Calculated properties

| Formula | Space group | Method | Voigt–Reuss–Hill shear modulus [GPa] | Young's modulus E in the Hill approximation [GPa] | Elastic tensor component C11 [GPa] | Elastic tensor component C12 [GPa] | Elastic tensor component C13 [GPa] | Elastic tensor component C33 [GPa] |
|---|---|---|---|---|---|---|---|---|
| HfWFe4 | P63mc | PET-OMat-S (machine-learned potential) | 66.65 | 173.4 | 229.4 | 83.61 | 106.4 | 258.9 |